Q: What does PET-MAD-S 1.6+D3(BJ) (machine-learned potential) give for ordered In₀.₅Ga₀.₅P (R3m, no. 160) (R3m chemical order, 38% hetero-pairs)?
A: The relative energy vs. the R3m ordering with 25% heteroatomic pairs is 1.044 meV/atom.

Q: What does r2SCAN give for ordered ZnSe₀.₅Te₀.₅ (R3m, no. 160) (R3m chemical order, 38% hetero-pairs)?
A: The relative energy vs. the R3m ordering with 25% heteroatomic pairs is 0.956 meV/atom.

Q: What does r2SCAN give for ordered AlAs₀.₃₇₅Sb₀.₆₂₅ (R3m, no. 160) (R3m chemical order, 12% hetero-pairs)?
A: The relative energy vs. the R3m ordering with 25% heteroatomic pairs is -0.963 meV/atom.